compound	space group	system	functional	average outward relaxation of the first-neighbor shell around the defect [angstrom]	largest displacement of a host atom [angstrom]
TaNbC2	P-1	neutral vacant C site (site 2 of 5), 32-atom cell	r²SCAN	0.057	0.078